Calculated properties

CsSbF6 (R-3), (11-20) surface, 11.3 Å film / HSE06@PBE / calculated energy gap 7.85 eV
Br1 Cl1 Cu1 Li1 (P3m1, No. 156), (112̄0) surface plane, 3.9 Å thin film / DFT-HSE06 / VBM depth below vacuum 6.30 eV